Ti4AlSiC2 in No. 187, Hf substituting for Ti (site 1 of 2), 1/16 substitution / SevenNet-0 (machine-learned potential) / substitutional energy: -0.04 eV
Y2Ni4AlSi3 in C222, Bi substituting for Si (4-fold site), 1 in 9 / r2SCAN+SOC (remark: doubtful: it includes the strain energy of another functional's geometry) / substitutional energy: 2.01 eV